DFT results

Rh2MnPb (space group Fm-3m)
functional: r²SCAN
electrons per atom (filled shells, Rh 4d): 8.5
band centre from the Fermi level (filled shells, Rh 4d): -2.71 eV
electrons per atom (filled shells, Mn 3d): 5.5
band centre from the Fermi level (filled shells, Mn 3d): -3.16 eV
electrons per atom (filled shells, Pb 6s): 1.5
band centre from the Fermi level (filled shells, Pb 6s): -10.08 eV

intermetallic Hf<sub>3</sub>Zr<sub>3</sub>GaBi<sub>2</sub> (space group P-62m, no. 189)
functional: r²SCAN
electrons per atom (filled shells, Ga 4p): 2.5
band centre from the Fermi level (filled shells, Ga 4p): -2.34 eV
electrons per atom (filled shells, Bi 6s): 1.5
band centre from the Fermi level (filled shells, Bi 6s): -12.00 eV
electrons per atom (filled shells, Bi 6p): 3.6
band centre from the Fermi level (filled shells, Bi 6p): -3.76 eV

Rb<sub>2</sub>K<sub>3</sub>InI<sub>6</sub> (rubidium potassium indium iodide) (space group C2/m, no. 12)
functional: r2SCAN+rVV10
electrons per atom (filled shells, Rb 4p): 6.0
band centre from the valence band top (filled shells, Rb 4p): -10.30 eV
electrons per atom (filled shells, K 3p): 6.0
band centre from the valence band top (filled shells, K 3p): -13.19 eV
electrons per atom (filled shells, In 5s): 2.0
band centre from the valence band top (filled shells, In 5s): -2.49 eV

C<sub>6</sub>H<sub>4</sub>ClNO<sub>3</sub> (space group P2<sub>1</sub>/c, no. 14)
functional: r2SCAN+rVV10
electrons per atom (filled shells, C 2p): 2.4
band centre from the valence band top (filled shells, C 2p): -5.74 eV
electrons per atom (filled shells, H 1s): 0.6
band centre from the valence band top (filled shells, H 1s): -7.17 eV
electrons per atom (filled shells, O 2p): 4.7
band centre from the valence band top (filled shells, O 2p): -3.80 eV

Sc4Rh2PdZn (space group R-3m)
functional: r²SCAN
electrons per atom (filled shells, Zn 3d): 9.9
band centre from the Fermi level (filled shells, Zn 3d): -7.52 eV

Ac6UO12 (space group R-3)
functional: r²SCAN
electrons per atom (filled shells, Ac 6d): 1.1
band centre from the valence band top (filled shells, Ac 6d): -1.74 eV
electrons per atom (filled shells, Ac 5f): 0.4
band centre from the valence band top (filled shells, Ac 5f): -1.13 eV
electrons per atom (filled shells, U 6d): 1.7
band centre from the valence band top (filled shells, U 6d): -3.05 eV

C<sub>6</sub>H<sub>10</sub>INO<sub>2</sub> (space group P-1, no. 2)
functional: r2SCAN+rVV10
electrons per atom (filled shells, N 2p): 3.9
band centre from the valence band top (filled shells, N 2p): -5.00 eV
electrons per atom (filled shells, I 5p): 5.1
band centre from the valence band top (filled shells, I 5p): -0.77 eV

V<sub>4</sub>AuInC<sub>2</sub> (vanadium gold indium carbide) (space group P-6m2, no. 187)
functional: r²SCAN
electrons per atom (filled shells, V 3d): 3.9
band centre from the Fermi level (filled shells, V 3d): -2.52 eV
electrons per atom (filled shells, Au 5d): 9.6
band centre from the Fermi level (filled shells, Au 5d): -4.98 eV
electrons per atom (filled shells, In 5s): 1.1
band centre from the Fermi level (filled shells, In 5s): -6.23 eV

La5PdSn2 (space group Pbam)
functional: r²SCAN
electrons per atom (filled shells, La 5d): 2.1
band centre from the Fermi level (filled shells, La 5d): -1.46 eV
electrons per atom (filled shells, La 4f): 0.1
band centre from the Fermi level (filled shells, La 4f): -1.33 eV
electrons per atom (filled shells, Pd 4d): 9.1
band centre from the Fermi level (filled shells, Pd 4d): -3.59 eV

intermetallic Ti<sub>5</sub>TaIr<sub>6</sub> (space group Immm, no. 71)
functional: r²SCAN
electrons per atom (filled shells, Ti 3d): 2.8
band centre from the Fermi level (filled shells, Ti 3d): -2.69 eV
electrons per atom (filled shells, Ta 5d): 4.1
band centre from the Fermi level (filled shells, Ta 5d): -2.60 eV
electrons per atom (filled shells, Ir 5d): 7.9
band centre from the Fermi level (filled shells, Ir 5d): -3.48 eV

Sc2VIr5B2 (space group P4/mbm)
functional: r²SCAN
electrons per atom (filled shells, Sc 3d): 1.8
band centre from the Fermi level (filled shells, Sc 3d): -3.40 eV
electrons per atom (filled shells, V 3d): 3.8
band centre from the Fermi level (filled shells, V 3d): -2.63 eV
electrons per atom (filled shells, Ir 5d): 7.9
band centre from the Fermi level (filled shells, Ir 5d): -3.97 eV

BaFe<sub>4</sub>B<sub>4</sub> (barium iron boride) (space group P4<sub>2</sub>/n, no. 86)
functional: r²SCAN
electrons per atom (filled shells, Ba 5p): 5.9
band centre from the Fermi level (filled shells, Ba 5p): -12.52 eV
electrons per atom (filled shells, Fe 3d): 6.7
band centre from the Fermi level (filled shells, Fe 3d): -2.60 eV
electrons per atom (filled shells, B 2p): 2.8
band centre from the Fermi level (filled shells, B 2p): -3.60 eV